CaSnO3 in #63, (1 1 0) slab, film 9.0 angstroms in thickness; mBEEF; electron affinity 3.92 eV